freestanding (011)-oriented Hf₀.₅Zr₀.₅O₂ thin film 4 cation layers thick, cut from the ferroelectric orthorhombic Pca2_1 phase, polar axis: c, ordering: alternate Hf and Zr planes, adsorbates: none / r2SCAN+rVV10 (remark: not checked against measurements; it may have no barrier to the lower form; only metastable) / ECN of cation layer 1 from the P+ surface: 4.7 / ECN of cation layer 2 from the P+ surface: 6.1 / ECN of cation layer 3 from the P+ surface: 6.1 / ECN of cation layer 4 from the P+ surface: 5.3
a free-standing (100) film of 5 cation layers cut from tetragonal (P42/nmc) ZrO2, indexed on a 3.6 × 3.6 × 5.2 Å cell, bare / r2SCAN+rVV10 (remark: not checked against measurements) / effective coordination number in cation layer 1 from the surface, averaged over both faces: 5.7 / effective coordination number in cation layer 2 from the surface, averaged over both faces: 7.0 / effective coordination number in cation layer 3 from the surface, averaged over both faces: 6.0
vacuum-separated HfO₂ (112) slab containing 4 cation planes and constructed from the tetragonal structure (space group P42/nmc), indexed with a = 3.6 Å, b = 3.6 Å, c = 5.2 Å, no adsorbates / r2SCAN+rVV10 (remark: not checked against measurements; the film left that phase as it relaxed, and what it became depends on the search) / effective coordination number in cation layer 1 from the surface, averaged over both faces: 5.6 / effective coordination number in cation layer 2 from the surface, averaged over both faces: 6.4